First-principles data

Calculations on interstitial N in 3C-SiC (F-43m) (3C polytype, charge 0, C2v symmetry, local vibrational mode: the 2nd highest of 4, mostly of atoms other than the defect's N) with HSE06 at r2SCAN's lattice yield a ν_harm of 1053 1/cm.